Computed values

Task: estimate the r2SCAN meta-GGA result for the (21-31) surface of C49O (R3m) (remark: may be polar).
Answer: surface energy per unit area 4.29 J/m^2

Task: estimate the r2SCAN meta-GGA result for RbCuAu4 (Cmmm).
Answer: bulk elastic modulus 81 GPa

Task: estimate the r2SCAN+rVV10 result for Pb21V7O27(PO4)7Te (#146).
Answer: D_calc 7.38 g/cm3, energy relative to competing phases 38 meV per atom and cohesive energy 5.15 eV atom⁻¹

Q: What does r2SCAN+rVV10 give for Be2InAsTe2 (#9)?
A: The magnetization M is 0.00 μ_B/atom.

Q: What does HSE06 hybrid DFT give for GdBi30CrSe40S8 (#1)?
A: The theoretical energy band gap is 0.70 eV.

Task: estimate the r2SCAN meta-GGA result for ThTcGaH2 (#194).
Answer: volume per atom 14.0 Å^3/atom

Q: What does r2SCAN+rVV10 give for LaRu2B2 (#70)?
A: The bulk elastic modulus is 181 GPa.

Task: estimate the r2SCAN meta-GGA result for Li8TlPb2BiO12 (#5).
Answer: bulk elastic modulus 80 GPa

Q: What does HSE06 hybrid DFT give for LaSb3S6 (#11)?
A: The theoretical min. direct gap is 1.61 eV.

Q: What does r2SCAN meta-GGA give for KNbN2 (#152)?
A: The bulk elastic modulus is 78 GPa.

Q: What does r2SCAN+rVV10 give for a (001)-oriented lead-tin yellow type I surface (#55) (atoms: as cut, against: water)?
A: The semilocal IP is 5.59 eV and the semilocal electron affinity χ = E_vac − EC is 2.94 eV.

Task: estimate the HSE06 hybrid DFT result for tetragonal zircon BVO (#141).
Answer: theoretical min. direct gap 3.74 eV

Q: What does r2SCAN meta-GGA give for Na9O3(PO4) (#87)?
A: The ΔHf is -1.78 eV atom⁻¹.

Task: estimate the r2SCAN meta-GGA result for LiMn3Nb8O16 (#3).
Answer: volume per atom 11.6 Å^3/atom

Task: estimate the DFT (PBEsol) result for CsYSc4Zr2N8 (#166).
Answer: ΔHf -1.74 eV atom⁻¹

Task: estimate the r2SCAN meta-GGA result for a (010)-oriented Y8Zr4Co5Al surface (#71) (remark: on (010), next to Zr).
Answer: r2SCAN CH4(g) dissociative chemisorption barrier 0.42 eV, kinetic barrier to dissociation of surface-bound CH4 with the r2SCAN meta-GGA 0.66 eV and TS energy for CH4 bond scission calculated with the r2SCAN meta-GGA 0.42 eV